- Pr3CoC4 (space group C2/m): DFT-r2SCAN (remark: 4f levels left out) calculated band gap 0.00 eV
- Sr3Ga2P4 (space group C2/c): r²SCAN+rVV10 calculated band gap 1.39 eV
- TiVC2 (space group R-3m, #166), dilute solid solution of silicon: DFT (LDA) heat of solution of Si on C's site 3.13 eV, heat of solution of Si on C's site at saturation 3.70 eV, change of volume by one atom of Si on C's site 10.0 Å³
- K2NaFeO3 (space group Cmme, #67), (111) surface plane: DFT-r2SCAN surface energy 0.61 J/m2
- Mg2CdS3 (space group Cc, #9): r²SCAN+rVV10, averaged at 300 K mean hole mass 1.41 mₑ
- Zr5BN4 (space group I4/m, #87), dilute solid solution of calcium: DFT-r2SCAN heat of solution of Ca on Zr's site 1.02 eV, heat of solution of Ca on Zr's site at saturation 1.02 eV, change of volume by one atom of Ca on Zr's site 3.5 Å³
- YCu9Ga2 (space group I4_1/amd, #141), H interstitial (H_i): DFT-r2SCAN binding energy of one added H atom 0.03 eV, volume that one added H atom takes up 2.0 Å³, change of the cell's net moment with one H atom added 0.00 μB
- Ca2Cu2HfS5 (space group C2/m, #12): DFT-r2SCAN hole mass in the heaviest direction 3.00 mₑ, holes' distance to the next band at their edge 0.18 eV, holes' least distance to the next band, among the states near their edge 0.10 eV, distance from the holes' edge to the other spin's 0.00 eV
- Li6Nb2O7 (space group C2/c, #15), (201) surface plane: DFT-r2SCAN (remark: about 0.7 eV more on a face of like energy) semilocal ionisation energy 2.56 eV, semilocal electron affinity 2.17 eV
- Sc2C (space group P-3m1, #164): r²SCAN+D4 shear modulus 35 GPa, Young's modulus 92 GPa
- CaFe2P2 (space group I4/mmm, #139), (001) surface plane: DFT-r2SCAN adsorption energy of whole N2 in r2SCAN -0.27 eV
- TaV5C3 (space group C2/m, #12), (001) surface plane: DFT-r2SCAN surface energy 2.82 J/m2
- NdCu2Mn5O12 (space group Immm, #71), neutral missing O atom (V_O): r²SCAN with the RPA's correction energy of a vacancy of O with the RPA's correction 2.76 eV
- NaInSe2 (space group R-3m, #166), (21-34) surface plane: DFT-r2SCAN surface energy 0.37 J/m2
- K2CuNbSe4 (space group Fddd): DFT-r2SCAN electronic permittivity by r2SCAN 4.83
- Ta8Ag (space group I4/mmm): DFT-r2SCAN volume 17.9 Å³/atom